{"compound": "hexagonal GaRuMg2(10-10) surface", "space_group": "P63/mmc", "system": "11.2 Å film", "method": "DFT-PBEsol", "N(E) within ~0.2 eV of EF [states/eV per atom]": 0.661}